DFT results

DFT-r2SCAN run on amorphous mixed oxide of indium, gallium and zinc in the atomic proportions 1:3:6, O atom (bonded to 2 Ga and 1 Zn; 2.66 Å from the defect) at an O vacancy holding two H (charge +2; as one H on metal and a hydroxyl; the missing O was bonded to 4 Zn; nearest metals Zn at 1.8 Å, Zn at 2.1 Å, Zn at 2.7 Å, Zn at 2.9 Å and Ga at 3.5 Å) (remark: not checked against measurements; a learned potential made the glass; without the cell's charged background, about 0.2 eV higher per unit of positive charge; with the core hole its sign may differ) finished: ΔEB(O 1s, initial state) with respect to the pristine-film O average = 0.46 eV, initial-state contribution to the O 1s binding energy shift, referenced to the same atom with no defect present = 0.16 eV
DFT-r2SCAN run on amorphous In-Zn oxide (In:Zn = 1:5), O atom (bonded to 4 Zn; 3.93 Å from the defect) at interstitial H (charge +1; as a hydroxyl; nearest metals Zn at 2.4 Å, Zn at 2.4 Å, Zn at 2.6 Å, Zn at 2.6 Å and In at 2.7 Å) (remark: not checked against measurements; a learned potential made the glass; without the cell's charged background, about 0.2 eV higher per unit of positive charge; with the core hole its sign may differ) finished: ΔEB(O 1s, initial state) with respect to the pristine-film O average = -0.04 eV, initial-state contribution to the O 1s binding energy shift, referenced to the same atom with no defect present = 0.02 eV